Computed values

Compound  Symmetry  System  Method  Remark  Result  measured
tetragonal La-Sn-Pb compound LaSn2Pb  P4/mmm  -  r²SCAN  doubtful: it includes the strain energy of another functional's geometry  mixing enthalpy with respect to Pm-3m LaSn3 and Pm-3m LaPb3 5.717 meV per atom  -
tetragonal calcium titanium tin oxide Ca2TiSnO6  P4/mmm  -  GGA-PBE  doubtful  reciprocal of the direction-averaged inverse hole effective mass 1.152 m0  -
rhombohedral La2SbBi  R-3m  (11-20) slab, 9.2 Å slab  GGA-PBEsol  -  E_vac − EF 3.48 eV  -
schafarzikite-type ZnSb2O4  -  neutral O vacancy (next to 1 Sb and 2 Zn), 28-atom host supercell, chemical potentials taken from the elemental phases  SCAN  doubtful: it includes the strain energy of another functional's geometry  defect formation enthalpy ΔHf 4.12 eV  -
trigonal ZrSSe  P3m1  ultrathin sheet, number of layers: 3  HSE06@PBE  -  computed minimum vertical band gap 2.310 eV  -
hexagonal calcium silver arsenide CaAgAs  P63/mmc  (11-20) slab, 8.8 Å slab  PBE+D3(BJ)  -  computed minimum vertical band gap 0.373 eV  -
Li6CdTl5  P3m1  Ge substituting for Tl (site 5 of 5), 1 in 15  GGA-PBEsol  -  length of lattice vector a 4.763 Å; unit-cell parameter c 12.14 Å; average of the 14 shortest interatomic distances from the doping site 3.062 Å; lattice volume change on a per-atom basis -1.446 %  -
NbVO5  Cc  neutral V vacancy, 28-atom cell  GGA-PBE  -  average outward relaxation of the first-neighbor shell around the defect -0.337 Å; largest host-atom relaxation distance 1.345 Å  -
trigonal Co-Ni-Cu compound CoNiCu  P3m1  -  GGA-PBEsol  -  density of electronic states g(E) within roughly 0.4 eV on either side of the Fermi level 1.066 states/eV per atom; DOS spin polarization near EF -62.58 %; largest local spin magnetic moment μ_spin 1.585 μB  -
ScTaC2  R-3m  (11-20) surface, 9.5 Å film  r2SCAN+SOC  -  E_vac − EF 3.59 eV  -
tetragonal ordered Hf0.5Zr0.5N  P4/nmm  -  GGA-PBEsol  -  density of electronic states g(E) within roughly 0.4 eV on either side of the Fermi level 0.304 states/eV per atom  -
tetragonal Fe-Co-Ni compound Fe3Co2Ni3  P-4m2  -  SevenNet-l3i5 (machine-learned potential)  -  formation energy from the elements -0.06 eV atom⁻¹  -
monoclinic ordered Mg0.75Zn0.25O  Pm  -  HSE06@PBE  -  computed widest DOS gap near the Fermi level EF 4.386 eV; computed gap between the highest occupied and lowest unoccupied levels 4.386 eV  -
orthorhombic ordered In0.5Ga0.5N  Pmc21  (010) slab, 11.7 Å slab  GGA-PBE  -  valence band maximum below the vacuum level 5.11 eV  -
monoclinic ordered Mo0.5W0.5S2  Cm  ultrathin sheet, number of layers: 3  HSE06@PBE  doubtful  valence band maximum below the vacuum level 5.28 eV  -
monoclinic In3Ga3Se2Te4  Cm  As-for-Te substitution (site 2 of 4), 1 out of 12  LDA  doubtful: it includes the strain energy of another functional's geometry  ΔE_sub 1.03 eV  -
tetragonal cadmium lead oxide CdPb3O4  P4mm  ultrathin sheet, layer count 1  PBE+D3(BJ)  -  computed bandgap 1.46 eV  -
orthorhombic niobium tungsten molybdenum sulfide NbWMo2S8  Pmm2  As-for-S substitution (next to 1 Mo and 2 Nb), 1 out of 16  vdW-DF-C09  -  density of electronic states g(E) within roughly 0.4 eV on either side of the Fermi level 0.320 states/eV per atom  -
PdNiGe2  P21/m  -  MACE-MPA-0 (machine-learned potential)  -  min. optical phonon freq. at Γ (imag. as negative) 81.99 cm^-1  -
orthorhombic Zr-Pt-Ni compound Zr2PtNi  Amm2  (010) slab, 5.1 Å slab  PET-OMat-S (machine-learned potential)  -  surface energy 1.70 J/m^2  -
tetragonal lanthanum rhodium germanide LaRhGe3  I4mm  (100) slab, 6.7 Å slab  GGA-PBE  doubtful  density of electronic states g(E) within roughly 0.2 eV on either side of the Fermi level 0.378 states/eV per atom  -
zincblende CdS  F-43m  (110) slab, 4.2 Å slab  PW91  -  computed bandgap 2.06 eV  bulk CdS (sphalerite, F-43m): band gap = 2.4 eV
NiAg  P-6m2  -  r²SCAN  doubtful  net magnetic moment μ 0.17 Bohr magnetons per atom  -
BiSbSTe2  C2/m  sheet, 2 layers  MACE-MPA-0+D3(BJ) (machine-learned potential)  -  cleavage energy Ecl 0.40 J/m^2  -